Calculated properties

formula	system	theory	remark	result
gaseous Al(allyl)2	name: bis(allyl)aluminium	binary-encounter-Bethe (BEB) theory on G0W0 levels//ωB97X-D3(BJ)	not checked against measurements	position of the maximum in the electron ionisation cross-section 66 eV
ZrF4 (β polymorph), (-111) surface	reaction Zr(HCOO)4* → Zr vacancy + Zr(HCOO)4(g) at a top Zr atom (originally bonded to 6 F), 1.80 nm² surface cell	r2SCAN+rVV10	not checked against measurements; a state may be metastable	desorption energy of the volatile etch product 3.30 eV
transition structure for Ru(NH2)2Cl2(CO)2 formation from RuCl2(CO)2 and N2H4 by gas-phase oxidative addition	step 2 of 2 on the singlet surface	ωB97X-D3(BJ)	spin-contaminated	length of the nitrogen–nitrogen bond that breaks during the reaction 2.05 angstrom; MBO(N–N), bond broken by the reaction 0.48; Ru-N distance, shorter of the reaction's new bonds 1.94 angstrom; Mayer bond order (MBO) of the shorter Ru–N bond made in the reaction 0.88; bond distance d_Ru–N of the longer bond created by the reaction 2.13 angstrom; Mayer BO of the longer Ru-N bond created by the reaction 0.54
bare w-ZnO(10-10)	N atom (in C6H18N3Zr; bonded to 2 C and Zr) of the adsorbed product of the step Zr(NMe2)4 → Zr(NMe2)3* + NMe2*, adsorbed at an areal density of 0.75/nm²	r2SCAN ΔSCF on r2SCAN+rVV10 geometries	its lab check passed, but had no case like this; the product may have lower forms	BE(N 1s) relative to E_vac of the surface prior to adsorption (single-line experimental calibration) 403.22 eV